Simulation summary

Calculations on CH3 adsorbed on Mo(110) precovered with 10.7 O per nm² (1.12 nm² cell) with r2SCAN+rVV10//rev-vdW-DF2 (remark: the same calculation in rev-vdW-DF2 missed its lab check on clean surfaces; the layer has a lower arrangement that the search missed) yield a ΔE_ads (negative for stable adsorption) of -2.34 eV.